DFT results

crystal & theory & remark & result \\
\hline
a-Zn-Ga-Al-In-O (cation ratio Zn:Ga:Al:In = 56:26:10:8) & r²SCAN+rVV10 & a learned potential made the glass & ρ 5.250 g/cc; Young's modulus 94.882 GPa; mean coordination of the cations 4.364; mean bond length ⟨d⟩ 1.955 Å; ΔE_form -1.872 eV per atom \\
iron-hafnium-carbon metallic glass (86 at.% Fe, 8 at.% Hf and 6 at.% C) & DFT-r2SCAN & a learned potential made the glass & ρ 8.44 g/cc \\